With HSE06 on r2SCAN geometries, we obtain for MgZnO₂ (Pmc21) with 6.25% of the Mg sites occupied by Ce (1.3×10²¹ cm⁻³) (ordered alloy phase, periodic dopants in the neutral charge state, undoped r2SCAN lattice vectors, spin-orbit effects omitted) (remark: not checked against measurements) a mean energy of the majority-spin Ce f level in the conduction band (above the valence band edge) of 6.26 eV, a bottom of the majority-spin Ce f level in the conduction band (above the valence band edge) of 6.04 eV, a top of the majority-spin Ce f level in the conduction band (above the valence band edge) of 6.49 eV, a filling of the majority-spin Ce f level in the conduction band of 0.0 % and a share on Ce of the majority-spin Ce f level in the conduction band of 38 %.